Simulation summary

Crystal, System, Functional, Remark, Result
"indium zinc oxide (amorphous, 1 In per 5 Zn)", "Zn atom (neighbours O at 1.93, 1.96 and 2.00 Å; H at 1.72 Å; nearest metal Zn at 2.65 Å; 1.72 Å from the defect) at interstitial H (charge -1; as H on metal; nearest metals Zn at 1.7 Å, Zn at 1.9 Å, Zn at 2.3 Å, Zn at 2.6 Å and Zn at 3.1 Å)", HSE06 on r2SCAN geometries, "such values missed their lab check; a learned potential made the glass; usually not the lowest form at this charge; the sign means little, as η is near 1", C_Q (e²qQ/h) of ⁶⁷Zn -15.6 MHz; quadrupolar asymmetry parameter η_Q 0.87
hydroxylated cubic bixbyite In2O3(111) (3.4 bridging OH/nm²), "C atom (in C2H5S; bonded to 3 H and C) of reacted EtSH (split into C2H5S (on In) and H (on O)), adsorbed at an areal density of 0.56/nm²", PBEsol ΔSCF on r2SCAN+rVV10 geometries, "its lab check passed, but had no case like this; other products may be lower", "C 1s BE (vs. E_vac of the adsorbate-free surface, one-point calibration to experiment) 289.36 eV"
polar dissociation of an isolated RhBr(CO) molecule to Rh(CO)⁺ and Br⁻ by electron impact, -, r2SCAN-D4//ωB97X-D3(BJ), not checked against measurements, thermochemical threshold at 0 K 7.64 eV
aqueous cleavage of the Si-B bond of SiH2(OH)-BH3⁻ (a cluster model of boron-doped silicon) by HF, "3 extra explicit H2O, [etchant] = 1 M, direct route, no adduct", ωB97M-V/SMD//B3LYP-D4, this method missed its lab check, "ΔG‡(25 °C, largest rise from reactants or any earlier minimum) 79.5 kJ mol⁻¹; common logarithm of the transition-state theory (TST) rate per bond per second in 1 molar etchant at 25 °C -1.1; log10 of the dilute-limit bimolecular TST rate constant per bond in M⁻¹ s⁻¹ at 25 °C -1.1"